crystal & space group & system & functional & remark & lattice thermal conductivity (LTC) at T = 200 K [W m⁻¹ K⁻¹] & lattice thermal conductivity (LTC) at T = 400 K [W m⁻¹ K⁻¹] & lattice thermal conductivity (LTC) at T = 600 K [W m⁻¹ K⁻¹] \\
\hline
3C-silicon carbide & - & point defect Cu_Si, charge -1, 2 unpaired electrons, no free-carrier scattering, 1e20 defects/cm³ & r2SCAN + T-matrix and Boltzmann transport & this method missed its lab check on dopants that give free carriers; the defect's scattering is probably a little low; leaves out scattering by the defect's spin or reorientation; may not be converged in the phonon mesh; rough, as its electronic state depends on the k-points; sensitive to a small gap between the defect's levels & 165 & 118 & 91.7 \\
zinc-blende GeSi & - & point defect Co_Ge, ordered model, neutral, 1 unpaired electron, 1e20 defects/cm³ & HSE06 (partly with r2SCAN force constants) + T-matrix and Boltzmann transport & the same calculation in r2SCAN missed its lab check; leaves out scattering by the defect's spin or reorientation; rough, as its electronic state depends on the k-points; the real, disordered material conducts heat much less well & 41.4 & 28.2 & 22.6 \\
zinc-blende InP & F-43m & As on In's site, charge +1, 1 unpaired electron, no free-carrier scattering, 1e20 defects/cm³ & PBEsol (partly with r2SCAN force constants) + T-matrix and Boltzmann transport & the same calculation in r2SCAN missed its lab check on dopants that give free carriers; the defect's scattering is probably a little low; leaves out scattering by the defect's spin or reorientation; from a small supercell, whose images affect the defect strongly & 26.3 & 15.2 & 10.6 \\
monoclinic gallium oxide & - & point defect Rh_Ga, octahedral Ga site, neutral, 1e20 defects/cm³, averaged over directions & r2SCAN + T-matrix and Boltzmann transport & this method missed its lab check & 30.0 & 13.1 & 8.44 \\
wurtzite aluminum nitride & P6₃mc & point defect Tiᵢ, charge +2, 2 unpaired electrons, no free-carrier scattering, 1e20 defects/cm³, averaged over directions & r2SCAN + T-matrix and Boltzmann transport & this method missed its lab check on dopants that give free carriers; the defect's scattering is probably a little low; leaves out scattering by the defect's spin or reorientation & 231 & 116 & 82.0 \\
beta-silicon nitride & - & point defect C_N, 2c (on the threefold axis) N site, charge +1, C relaxed off the site, no free-carrier scattering, 1e20 defects/cm³, averaged over directions & PBEsol (partly with r2SCAN force constants) + T-matrix and Boltzmann transport & the same calculation in r2SCAN missed its lab check on dopants that give free carriers; the defect's scattering is probably a little low; this method makes the pure crystal's conductivity far too high & 175 & 82.5 & 54.2 \\
wurtzite gallium nitride & - & point defect Asᵢ, charge +3, no free-carrier scattering, 1e20 defects/cm³, averaged over directions & HSE06 (partly with r2SCAN force constants) + T-matrix and Boltzmann transport & the same calculation in r2SCAN missed its lab check on dopants that give free carriers; the defect's scattering is probably a little low & 125 & 66.8 & 48.9 \\
zinc-blende indium arsenide & F4̄3m & point defect Au_In, neutral, 2 unpaired electrons, 1e20 defects/cm³ & PBEsol (partly with r2SCAN force constants) + T-matrix and Boltzmann transport & the same calculation in r2SCAN missed its lab check; leaves out scattering by the defect's spin or reorientation; from a small supercell, whose images affect the defect strongly; the host's gap nearly or wholly closes in this functional & 12.9 & 7.46 & 5.21 \\
zinc-blende gallium phosphide & F4̄3m & point defect Cr_Ga, charge -1, 4 unpaired electrons, no free-carrier scattering, 1e20 defects/cm³ & r2SCAN + T-matrix and Boltzmann transport & this method missed its lab check on dopants that give free carriers; the defect's scattering is probably a little low; leaves out scattering by the defect's spin or reorientation; rough, as its electronic state depends on the k-points & 29.6 & 18.7 & 14.1 \\
zinc-blende ZnSe & F4̄3m & vacancy on Se's site, charge +2, no free-carrier scattering, 1e20 defects/cm³ & r2SCAN + T-matrix and Boltzmann transport & this method missed its lab check on dopants that give free carriers; the defect's scattering is probably a little low; a lower structure may have been missed; this charge state may not be the stable one & 12.5 & 7.55 & 5.41 \\
C & Fd-3m & interstitial F, charge -1, no free-carrier scattering, 1e20 defects/cm³ & HSE06 (partly with r2SCAN force constants) + T-matrix and Boltzmann transport & the same calculation in r2SCAN missed its lab check on dopants that give free carriers; may not be converged in the phonon mesh; from a small supercell, whose images affect the defect strongly; rough, as an atom is too loosely held to be harmonic & 1700 & 767 & 574 \\